Calculated properties

Formula  Symmetry  Case  Method  Remark  Result
EuIn2  Imma  -  HSE06 hybrid DFT  -  enthalpy of formation -0.55 eV/atom
WPd4  R-3m  (10-11) surface plane, 9.5 Å film  r2SCAN meta-GGA  -  work function φ 4.70 eV
HfNb2C3  P-3m1  point defect W_Nb, 1 in 8  DFT-LDA  -  density of states N(E) averaged over approximately EF ± 0.4 eV 0.321 states/eV per atom
MoPt6Ni5  Immm  (001) surface plane, 5.7 Å film  DFT (PBEsol)  -  mean NN distance 2.556 Å; distance between the top and bottom atomic planes of the slab 3.730 Å; minimum distance between any two atoms 2.526 Å
Mn2Sn3O8  C2/m  -  PBEsol+DMFT  -  largest local d moment surviving at long times in the paramagnet 4.872 μB; max. instantaneous d moment 4.885 μB
MgRh2Al  P4/mmm  (110) surface, 4.2 Å film  HSE06 hybrid DFT  doubtful: it includes the strain energy of another functional's geometry  surface energy γ 2.01 J m-2
FrAgS  Cmcm  -  TASK  -  hole conductivity effective mass (directional harmonic mean) 1.273 m_e
W2B  I4/mcm  Re substituting for W, 1 in 16  r2SCAN+SOC  -  ΔE_sub 0.11 eV
CsVS3  P-1  (100) surface plane, 10.3 Å film  r2SCAN meta-GGA  doubtful  surface energy γ 0.20 J m-2
Y3Au7Ga4  P-1  neutral point defect V_Au (next to 6 Au, 2 Ga and 4 Y), 28-atom cell, from the pure elements  r2SCAN+SOC  doubtful: it includes the strain energy of another functional's geometry  formation energy 0.91 eV
V5MnRu6  Cmmm  -  WC  not the ground state  calculated band gap 0.00 eV
InGa2BP4  Pm  -  PET-OMAD-S (machine-learned potential)  -  S-wave velocity of the polycrystalline material 3.320 km s⁻¹; Debye temperature ΘD from the average sound velocity 413.8 K
VW4CN4  P3m1  -  PBEsol+DMFT  -  largest local d moment surviving at long times in the paramagnet 0.090 μB; max. instantaneous d moment 1.714 μB
Hf3Zr3FeBi2  P31m  point defect Ti_Zr, 1 in 9  r2SCAN+SOC  doubtful: it includes the strain energy of another functional's geometry  ΔE_sub 0.35 eV
Ca2MnWN4  Pmn2_1  neutral point defect Ca_Mn, 32-atom cell  r2SCAN meta-GGA  -  calculated largest eigenvalue gap in the neighborhood of the Fermi level 1.589 eV; calculated energy separation between the highest filled and lowest empty states 1.589 eV
FePt5  P-62m  (10-10) surface plane, 12.4 Å film  HSE03  doubtful: it includes the strain energy of another functional's geometry  surface energy γ 2.08 J m-2
SrAu4ZnIn  I-4m2  (100) surface plane, 7.1 Å film  DFT (PBEsol)  doubtful  density of states N(E) averaged over approximately EF ± 0.2 eV 0.325 states/eV per atom
Y5Rh2Pd  Fmmm  neutral point defect N_i, 32-atom cell  DFT (PBEsol)  doubtful: it relaxed to a cell whose proportions differ from the given one's by over 8%  density of states N(E) averaged over approximately EF ± 0.4 eV 0.771 states/eV per atom
Fe2AlSi  P4/mmm  point defect Cu_Fe, 1 in 16  HSE06 hybrid DFT  -  density of states N(E) averaged over approximately EF ± 0.4 eV 0.182 states/eV per atom
double perovskite Sr2InReO6  -  -  HSE06 hybrid DFT  -  mean atomic volume 13.1 Å³/atom
MgZrNi2Bi2  I-42d  -  HSE12s  -  calculated band gap 0.15 eV
Sr2Rh4AgSn3  P-4m2  neutral point defect V_Sn (4-fold site), 30-atom cell, from the pure elements  r2SCAN meta-GGA  -  formation energy 2.83 eV
Ag2In3Sn2  C2/m  (100) surface plane, 8.3 Å film  DFT-LDA  doubtful: it includes the strain energy of another functional's geometry  surface energy γ 0.54 J m-2
ScPt2Ag  I4/mmm  neutral point defect V_Pt, 32-atom cell, from the pure elements  HSE06 hybrid DFT  doubtful: it includes the strain energy of another functional's geometry  formation energy 2.32 eV
Pb3SnSe3Te  P4mm  neutral point defect Pb_Te, 32-atom cell, from the pure elements  rVV10  doubtful  formation energy 1.74 eV
CoNiCu5  C2/c  -  DFT (PBEsol)  -  mean atomic volume 11.0 Å³/atom
Li4Tl2ICl5  I-42m  -  MACE-MPA-0 (machine-learned potential)  -  enthalpy of formation -1.53 eV/atom
RbVBr3  P6_3/mmc  (10-10) surface plane, 19.0 Å film  HSEsol  -  maximum site-projected spin moment 2.673 μB
ScHCl  R-3m  neutral Cl vacancy, 24-atom cell, from the pure elements  HSE06+D3(BJ)  doubtful: it includes the strain energy of another functional's geometry  formation energy 4.69 eV
Ni4ZnO5  C2/m  neutral point defect Zn_Ni (site 1 of 2), 30-atom cell  AK13  not the ground state  total spin magnetic moment of the cell 22 μB; maximum site-projected spin moment 1.678 μB
IrSn2  Fm-3m  (311) surface plane, 5.7 Å film  r2SCAN meta-GGA  -  density of states N(E) averaged over approximately EF ± 0.2 eV 0.522 states/eV per atom
NaRhS2  P-3m1  (11-20) surface, 3.6 Å film  HSE12s  -  calculated band gap 0.00 eV